AuP [Imma] | DFT-r2SCAN | rms displacement along one axis at 0 K (Au): 0.039 Å | rms displacement along one axis at 0 K (P): 0.046 Å
Cr3AlB4 [Pmmm] | DFT-r2SCAN | rms displacement along one axis at 0 K (Cr): 0.035 Å | rms displacement along one axis at 0 K (Al): 0.046 Å | rms displacement along one axis at 0 K (B): 0.051 Å
MgInRhO4 [P4_122] | DFT-r2SCAN | rms displacement along one axis at 0 K (Mg): 0.049 Å | rms displacement along one axis at 0 K (In): 0.033 Å | rms displacement along one axis at 0 K (Rh): 0.029 Å | rms displacement along one axis at 0 K (O): 0.052 Å
HfCoAs [Pnma] | DFT-r2SCAN | rms displacement along one axis at 0 K (Hf): 0.029 Å | rms displacement along one axis at 0 K (Co): 0.040 Å | rms displacement along one axis at 0 K (As): 0.035 Å